First-principles data

1. HfZr2N in Immm, neutral Hf vacancy, 36-atom cell, from the pure elements: DFT-PBEsol formation energy 3.83 eV
2. InBi3SSeTe4 in Cm, monoclinic: DFT (LDA) formation energy -0.24 eV per atom
3. AgNiSO4F in P-1, triclinic, neutral O vacancy (V_O) (site 2 of 4), 32-atom cell, from the pure elements: DFT (r2SCAN) formation energy 2.75 eV
4. WMo2Cr in P4mm, tetragonal: DFT-PBEsol lowest optical phonon at the zone centre (negative if imaginary) 123.1 cm⁻¹
5. GeSiC3 in Imm2, orthorhombic: DFT (r2SCAN) lattice constant a 2.804 Å, lattice constant b 16.15 Å, lattice constant c 4.393 Å
6. Mg2Pd3As2 in C2/m, monoclinic, neutral As vacancy (V_As), 28-atom cell, from the pure elements: DFT (r2SCAN) formation energy 1.31 eV
7. Sr2NiCuSb2 in P-6m2, hexagonal, Fe atom occupying a Ni lattice site (Fe_Ni), 1 in 4: SevenNet-l3i5 (machine-learned potential) substitution energy 0.92 eV
8. ScMnFeCoC in Pmmm, orthorhombic: vdW-DF net magnetic moment 0.53 μB per atom